We ran r2SCAN+rVV10 on benzotriazole adsorbed on amorphous SiO2 with 4.1 OH per nm² (molecularly adsorbed at 0.69 per nm²) (remark: one small patch, and a learned potential made the glass; the surface is metastable, as it has a lower form) and found that its net QTAIM charge of the adsorbate is 0.10 e and its vacuum energy level shift on adsorption is 0.33 eV.
When the gas-phase dissociative ionization e⁻ + WOCl4(SMe2) → WCl4(SMe2)⁺ + O + 2 e⁻ is calculated with ωB97M-V//ωB97X-D3(BJ) (remark: not checked against measurements), the Eth (thermochemical, 0 K) is 13.09 eV.
When a parallel bilayer of boron phosphide on WS2 in AbA Ca stacking (sites lettered from the bottom, anions in capitals, strained to a common lattice) is calculated with optB86b-vdW (remark: not checked against measurements), the potential step (top vacuum minus bottom vacuum) is 155.1 mV and the rigid-layer breathing mode frequency is 51.3 1/cm.
We ran r2SCAN+rVV10 on the reaction Si-CH3 + NH3 → Si-NH2 + CH4 of one molecule with one Si-CH3 bond in Si22C22O33H66 model of organosilicate glass (SiCOH) with a methyl-to-silicon ratio of 1 (single representative site before gas exposure, Si-C length 1.85 Å, attacked Si coordination 3 O + 1 C, leaving C coordination 3 H + 1 Si, angles at C of 110, 111 and 112 deg to the bond) (remark: the glass is a bond-switching model) and found that its net Bader charge of the silicon atom under attack is 3.16 e and its QTAIM charge of the leaving C atom is -0.76 e.
When Si diffusion by exchange with a vacancy in hexagonal niobium nitride (#187) (replacing niobium, with a niobium-site vacancy as its partner) is calculated with optB86b-vdW on r2SCAN geometries (remark: the same calculation in r2SCAN missed its lab check), the Q at fixed vacancy concentration is 2.08 eV.
We ran r2SCAN ΔSCF on r2SCAN+rVV10 geometries on a surface Ru atom (bonded to 6 Al and 4 Ru, and to Cl of the adsorbate; 0.1 Å above the adsorbate-free surface's top heavy atom; one of 2 alike) beside reacted SiH2Cl2 (split into ClSi (on Ru), 2 × H (on Ru) and Cl (on Al and Ru)) on clean (110) surface of RuAl (adsorbate coverage of 1.00 per nm²) (remark: its lab check passed, but had no case like this; its calibration, in a metal, may not carry over; other products may be lower) and found that its Fermi-referenced Ru 3d5/2 XPS binding energy calibrated to a single measured peak is 278.67 eV.
We ran HSE06 on r2SCAN geometries on a Ga atom (bonded to 5 O; 2.65 Å from the defect) at interstitial H (charge -1; as a hydroxyl; nearest metals Ga at 2.5 Å, Ga at 2.6 Å, Ga at 2.6 Å, Ga at 2.7 Å and Ga at 2.8 Å) in amorphous Ga-Zn oxide (Ga:Zn = 5:1) (remark: such values missed their lab check; a learned potential made the glass; metals trap two of the electrons, and in HSE06 such forms are almost never as stable as charge +1) and found that its ⁷¹Ga C_Q is 19.4 MHz.
We ran transition-state theory on r2SCAN+rVV10 on the reaction Si-N + HF → Si-F + H-N of one molecule with one Si-N bond in Si28B24N54C8H10 model of amorphous SiBCN with 8 at.% hydrogen (for one 1.86 Å bond between the attacked Si (bound to 3 N, 1 C) and the leaving N (bound to 3 Si, at 107° and 119° to the bond), selected for a low-energy transition state) (remark: not checked against measurements; the glass is a bond-switching model; the attacked bond doesn't fully break; no tunnelling or back reaction) and found that its log₁₀ A (pre-exponential factor A in s⁻¹, with zero-point correction, 25 °C) is 13.0, its log₁₀ A (pre-exponential factor A in s⁻¹, with zero-point correction, 400 °C) is 12.5 and its log₁₀ A (pre-exponential factor A in s⁻¹, with zero-point correction, 900 °C) is 12.4.
When the reaction [C5H6O2]H* + RuCpEt(CO)2 → [C5H6O2]Ru(C5H5)(CO)2* + C2H6 (RuCpEt(CO)2 = dicarbonyl(cyclopentadienyl)(ethyl)ruthenium) at a full inhibitor layer of acetylacetone (enol) (bound by Hacac → C5H7O2* + ½ H2; 2.5 per nm²) on clean Ru(0001) (A = 1.57 nm², P = 10 Pa) is calculated with transition-state theory on optB88-vdW//r2SCAN+rVV10 (remark: not checked against measurements; an upper limit; with estimated vibrations), the log10[k(250 °C)/s⁻¹] for the adsorbed precursor state reacting is -8.0.
When the reaction GaO(OH)(g) + e⁻ → Ga(OH)⁺(g) + O(g) + 2e⁻ is calculated with PBE0-D3(BJ)//ωB97X-D3(BJ) (remark: not checked against measurements), the Eth (thermochemical, 0 K) is 12.59 eV.
We ran hybrid DFT (HSE06) on polar orthorhombic (Pca21) HfO2 with Al on 3.12% of the cation sites and V on 3.12% of the cation sites (stress-free, one quasi-random Hf30AlVO64 cell, single domain, axis 1 the long one and 3 along the polarization as counted from fluorite) (remark: not checked against measurements) and found that its C11 is 281 GPa, its C22 is 395 GPa, its C33 is 395 GPa, its C23 is 126 GPa, its C13 is 76 GPa and its C12 is 111 GPa.
We ran r2SCAN+rVV10 on the etch step *HfCl3 + *O + HF(g) + H2O(g) → *HfCl3-F + *O-H + H2O(g) (HF splitting its H-F bond over HfCl3 and O, with H2O as the proton's relay) on chlorinated monoclinic HfO2(-111), with 2.3 terminal Cl and 6.9 bridging Cl per nm² (1.31 nm² cell) (remark: includes the strain of a crowded layer; the saddle covers only a later part of the step) and found that its r(Hf-F) at the TS, bond formed is 2.00 Å, its O-H distance at the transition state (a bond that the reaction forms, shorter of two) is 0.98 Å, its O-H distance at the transition state (a bond that the reaction forms, longer of two) is 1.19 Å, its F-H separation at the saddle point (bond broken in the reaction) is 1.73 Å, its O-H separation at the saddle point (bond broken in the reaction) is 1.28 Å and its lower bound on the imaginary frequency of the transition state is 507 1/cm.
When bond scission in Si3H8* yielding SiH3SiH2SiH2* + H* on hexagonal MoSi2(10-11) terminated by Si atoms is calculated with harmonic transition-state theory on r2SCAN+rVV10//rev-vdW-DF2 (remark: the same calculation in rev-vdW-DF2 missed its lab check on barriers; a bond is so stretched that an adsorbate may be little more than its pieces; the saddle has no imaginary mode on a rigid slab; the saddle is mainly another motion than the bond's breaking), the log10 of the reverse rate coefficient in s⁻¹ per surface site at 300 °C, for unit coverages of the reacting species is -1.9.
We ran RPBE//rev-vdW-DF2 on the reaction Rh(CH3C(O)CHC(CH2)O)(acac)2* → Rh(acac)2* + CH3C(O)CHC(CH2)O* on Rh(111) precovered with 15.9 Si per nm² (1.57 nm² cell, acac: acetylacetonate) (remark: this method puts whole depositions too far uphill) and found that its ΔE of reaction with adsorbates at infinite separation is -2.04 eV.
When the electron-attachment-induced cleavage of vapor-phase WF5 into neutral WF4 and the atomic fluorine anion is calculated with PBE0-D3(BJ)//ωB97X-D3(BJ) (remark: not checked against measurements), the Eth (thermochemical, 0 K) is 1.47 eV.
When the dication [Ga(NH3)2(OH)(H2O)3]²⁺ in water (geometry: octahedral, multiplicity: 1) is calculated with ωB97M-V/SMD//B3LYP-D4 with no outer waters, the lowest Wiberg bond order from Ga to ammonia is 0.45, the highest Wiberg bond order from Ga to ammonia is 0.46, the Ga–OH Wiberg bond index is 0.66, the Ga–Ow Wiberg bond index (min) is 0.32 and the largest Ga–O(water) Wiberg bond index is 0.33.
We ran HISS on P on Al's site in alpha-Al2O3 (R-3c) (net spin 0 μB at charge 0 and 1 μB at charge -1) and found that its mass-weighted lattice relaxation ΔQ between the 0 and -1 charge states is 4.11 amu^½ Å and its largest atomic displacement between the 0 and -1 charge states is 0.57 Å.
We ran r2SCAN+rVV10 on a substrate-free Hf0.5Zr0.5O2 film 7 cation layers thick, cut parallel to the (112) plane of the tetragonal P42/nmc crystal (indices based on a 3.6 × 3.6 × 5.2 Å unit cell, layered Hf/Zr ordering, bare surfaces) (remark: not checked against measurements; the film left that phase as it relaxed, and what it became depends on the search) and found that its ⟨q_Bader⟩ of cations in cation layer 1 (surface layer = 1, average of both faces) is 2.60 e, its ⟨q_Bader⟩ of cations in cation layer 2 (surface layer = 1, average of both faces) is 2.64 e, its ⟨q_Bader⟩ of cations in cation layer 3 (surface layer = 1, average of both faces) is 2.67 e and its ⟨q_Bader⟩ of cations in cation layer 4 (surface layer = 1, average of both faces) is 2.67 e.
When rock-salt MgO with 2 Be for Mg in 16 formula units (one quasi-random cell, (111) film at +2% biaxial strain, space group P1) is calculated with r2SCAN+rVV10 (remark: not checked against measurements), the avg. bond distance for Be is 1.618 Å, the shortest bond distance involving beryllium is 1.585 Å, the effective coordination number of Be is 3, the largest deviation of Be from its ideal lattice site is 0.86 Å, the avg. bond distance for Mg is 2.104 Å and the shortest bond distance involving magnesium is 1.996 Å.
We ran r2SCAN+rVV10 with PBEsol's Born charges and ε∞ on TiO2 in the rutile structure ((001) film clamped to the lattice of MoO2, space group I-4, the ideal rutile cell's axes a ≤ b, single domain at 0 K and fixed strain) (remark: this method missed its lab check; undoped rutile TiO2 comes out much too soft) and found that its mean static relative permittivity is 61.6, its static dielectric constant perpendicular to the film is 88.9, its static relative permittivity along the a axis is 47.9, its static εr along b is 47.9 and its c-axis static dielectric constant is 88.9.
We ran optB88-vdW//rev-vdW-DF2 on the reaction cyclo[CH2CH2CH2CH2CH2CH]* → cyclo[CH2CH2CH2CH2CHCH]* + H* on Mo(110) (remark: the same calculation in rev-vdW-DF2 missed its lab check) and found that its forward activation barrier from the adsorbed reactant is 0.34 eV.
We ran rev-vdW-DF2 on CH3C(C)OH adsorbed on Cu(111) (remark: this method missed its lab check) and found that its ΔE_form with CH4, H2O and H2 gases as the energy reference is 3.86 eV.
When the gas-phase dissociation MoCp2H2 → MoCp2H + H is calculated with PBE0-D3(BJ)//ωB97X-D3(BJ) (remark: not checked against measurements), the bond dissociation energy (BDE) at 0 K is 2.70 eV.
We ran HSE06 on r2SCAN geometries on an O atom (bonded to 3 In and 1 Ga; 2.78 Å from the defect) at interstitial H (charge -1; as a hydroxyl; nearest metals Zn at 2.4 Å, Ga at 2.5 Å, Zn at 3.0 Å, In at 3.2 Å and Ga at 3.3 Å) in amorphous In-Ga-Zn oxide (In:Ga:Zn = 4:2:3) (remark: such values missed their lab check; a learned potential made the glass; it may ionize in a larger cell; metals trap two of the electrons, and in HSE06 such forms are almost never as stable as charge +1; includes a lasting rearrangement of the glass) and found that its ¹⁷O quadrupolar coupling constant C_Q is -2.94 MHz.
We ran transition-state theory on r2SCAN+rVV10 (no better than guessing on published processes) on the initial uptake of MoCl5 after the inhibitor ethanol (100 Pa; a full layer wherever it stays) on bare Mo(110) versus amorphous Si3N4 with 4.3 NH2 and 4.3 NH per nm² (precursor at 10 Pa) (remark: this method missed its lab check on sticking probabilities; first steps on ideal surfaces, not a film's selectivity; one patch of a glass that a learned potential made; the slab has a lower form; this approach missed its lab check on selectivity; uptake on Mo(110) is rough; uptake on Si3N4 is rough) and found that its log10[uptake rate on Mo(110) / uptake rate on Si3N4] at 250 °C is 0.0, its log10[uptake rate on Mo(110) / uptake rate on Si3N4] at 400 °C is 0.1 and its log10[uptake rate on Mo(110) / uptake rate on Si3N4] at 550 °C is 0.5.
We ran DFT (r2SCAN) on an extra Al atom in hydrogenated amorphous silicon nitride (SiN:H) with 20% H (charge +1, mean over cells) (remark: the glass is a bond-switching model; the guest binds to a flaw of the glass in some cells) and found that its Bader atomic charge of Al at the migration starting point is 2.48 e, its total spin moment at the initial state (IS) of the hop is 0 Bohr magnetons, its minimum Al–neighbour separation at the beginning of the migration path is 1.68 Å and its network deformation energy of the glass in the initial configuration of the diffusion hop is 6.06 eV.
When a Zn atom (bonded to 4 O at 1.89 to 2.17 Å) in a-InGaZnO4 at a low density of 5.24 g/cm³ (sample 3, generated by quenching, no defect introduced) is calculated with LAK on r2SCAN geometries (remark: such values missed their lab check; a learned potential made the glass), the C_Q (e²qQ/h) of ⁶⁷Zn is 29.9 MHz.
When CO/MgO(100), clean surface (molecularly adsorbed at 0.71 per nm²) is calculated with r2SCAN+rVV10, the minimum C-Mg distance between adsorbate C and surface Mg is 2.40 Å and the largest Δr(C–O) upon adsorption is 0.001 Å.
When an In atom (bonded to 6 O; 3.49 Å from the defect) at interstitial H (charge -1; as H on metal; nearest metals In at 1.8 Å, In at 1.9 Å, Ga at 2.8 Å, Ga at 3.2 Å and In at 3.5 Å) in amorphous In-Ga oxide (In:Ga = 3:1) is calculated with DFT (r2SCAN) (remark: not checked against measurements; a learned potential made the glass; usually not the lowest form at this charge; without the cell's charged background, about 0.2 eV higher per unit of positive charge; with the core hole its sign may differ), the initial-state In 1s core-level shift (CLS) from the mean In binding energy in the defect-free film is 0.01 eV and the In 1s binding energy shift in the initial-state approximation, relative to the same atom without the defect is -0.05 eV.
We ran RPBE + defect scattering theory on Cl on Al's site in AuAl (P21/m) (the 2e Al site whose nearest neighbor is Au at 2.61 Å, cell with β = 92°) (remark: not checked against measurements) and found that its average residual resistivity per at.% over crystal directions, dilute limit is 30.7 μΩ cm per at.%.
When a Bi substitutional on In in bixbyite indium oxide (#206) (In site, CN = 6 (O), d_avg = 2.19 Å, M = 0 μB (q = +2), 1 μB (q = +1), metastable at q = +2) is calculated with DFT (r2SCAN) (remark: this method missed its lab check), the trap level Et − Ev (+1/+2) is 0.93 eV and the trap depth Ec − Et (+1/+2) is 0.73 eV.
We ran DFT-PBEsol on interstitial F at the coincidence interface of B20 CoSi(001) with Ta-terminated WC-type TaN(0001) (areal solute density 1/1.54 nm⁻², commensurate 8:21 surface cells, θ = 0°, ε(TaN) = -0.5%, -1.5%) (remark: the same calculation in r2SCAN missed its lab check; an idealized interface, with no sites tried inside the TaN; the interface was relaxed in a higher electronic state; the conductor would break within itself first) and found that its ΔW_sep per solute atom (Rice-Wang), solute on the CoSi fracture surface, negative for embrittlement is -2.39 eV.